Ir1 Ni3 O5 (space group P1̄, no. 2) | r²SCAN+U | volumetric mass density: 8.08 g/cm3 | energy relative to competing phases: 154 meV per atom
As1 Ca4 Ga5 (space group P3m1, no. 156) | DFT-r2SCAN | volumetric mass density: 4.22 g/cm3 | energy relative to competing phases: 30 meV per atom | cohesive energy (E_coh): 3.31 eV per atom | DOS at the Fermi level: 0.11 per eV per atom
Ca1 Sn1 Sr1 (space group Pnma, no. 62) | DFT-r2SCAN | volumetric mass density: 3.90 g/cm3 | energy relative to competing phases: -36 meV per atom | cohesive energy (E_coh): 3.19 eV per atom
C5 Cr2 Si1 Ti4 (space group P6₃/mmc, no. 194) | DFT-r2SCAN | volumetric mass density: 5.04 g/cm3 | energy relative to competing phases: 10 meV per atom | cohesive energy (E_coh): 6.40 eV per atom | DOS at the Fermi level: 0.28 per eV per atom
B4 Fe3 Mn1 Pd1 (space group P4₂mc, no. 105) | DFT-r2SCAN | volumetric mass density: 7.56 g/cm3 | energy relative to competing phases: 67 meV per atom | cohesive energy (E_coh): 5.38 eV per atom | DOS at the Fermi level: 0.41 per eV per atom
Al3 As9 Be6 Ca2 Mg1 (space group P6₃, no. 173) | DFT-r2SCAN | volumetric mass density: 3.85 g/cm3 | cohesive energy (E_coh): 3.68 eV per atom
In1 N5 Si1 Zr2 (space group P2/c, no. 13) | DFT-r2SCAN | volumetric mass density: 5.84 g/cm3 | energy relative to competing phases: 68 meV per atom | cohesive energy (E_coh): 5.93 eV per atom
H1 N1 Zr1 (space group Pnma, no. 62) | DFT-r2SCAN | volumetric mass density: 6.39 g/cm3 | energy relative to competing phases: -22 meV per atom | cohesive energy (E_coh): 5.60 eV per atom
In2 Mg2 O5 (space group C2/c, no. 15), spin polarisation off | r²SCAN+U | volumetric mass density: 5.78 g/cm3
TaOI2Cl (space group C2/m) | r²SCAN+rVV10 | volumetric mass density: 5.74 g/cm3 | cohesive energy (E_coh): 4.61 eV per atom
C5 Fe2 Ge1 Ti5 (space group P4/mmm, no. 123) | DFT-PBEsol | volumetric mass density: 5.92 g/cm3 | energy relative to competing phases: 26 meV per atom | DOS at the Fermi level: 0.31 per eV per atom
W6B (space group Amm2) | DFT-r2SCAN | volumetric mass density: 18.02 g/cm3 | energy relative to competing phases: 148 meV per atom | cohesive energy (E_coh): 7.68 eV per atom | DOS at the Fermi level: 0.36 per eV per atom